TaMoIrRh [Pmmm] by DFT (LDA) → heat of formation -0.44 eV/atom
Ta₂WCo₅ [Pmmm], external pressure of 12 GPa by DFT-PBEsol → V/N 11.9 Å^3/atom
Re3Se2Te4 [P3m1] by PET-OMat-S (machine-learned potential) (remark: doubtful: it includes the strain energy of another functional's geometry) → heat of formation 0.11 eV/atom
NaTl₂TaSe₄ [I-42m] by DFT-PBEsol → lowest zone-center optical phonon frequency (negative if imaginary) 29.56 cm-1
Cs₂PdH₆ [Fm-3m], lattice fixed to that of Rb₂PdH₆ by SOGGA → Poisson's ratio (Hill) 0.411, longitudinal wave velocity of the polycrystalline aggregate 2.732 km s⁻¹, aggregate shear-wave velocity V_S 1.064 km s⁻¹, Debye characteristic temperature from elastic data 140.7 K
ordered Ga₀.₇₅Al₀.₂₅Se₀.₆₂₅S₀.₃₇₅ [P3m1], (0001)-plane biaxial strain: -1.5% by HSE06+D3 → ε_zz (z normal to the (0001) plane) 0.922 %
MnFe₃PtNi₃ [Cm] by DFT-PBEsol (remark: not the ground state) → lattice constant a 8.746 angstrom, cell length b 5.050 angstrom, c 4.406 angstrom, density ρ 10.75 g/cm3, average nearest-neighbor distance ⟨d_NN⟩ 2.480 angstrom, β angle of the conventional unit cell 109.5 degrees
C₂₀H₁₀N₄O₂ [P-1], external pressure of 2 GPa by r2SCAN+rVV10 → effective mass of electrons 1.47 m0
C₄H₆O₂ [Fdd2] by HSE06+D3 → longest center-to-vertex distance in the H coordination polyhedron 1.094 angstrom
Mo₃Se₂Te₄ [P3m1] by DFT (LDA) (remark: doubtful: it includes the strain energy of another functional's geometry) → heat of formation -0.41 eV/atom
Ni₂Al₃ [I4/mmm] by rev-vdW-DF2 → calculated energy gap 0.00 eV
zircon-type ytterbium arsenate by DFT-HSE06 (remark: 4f levels left out) → calculated energy gap 5.98 eV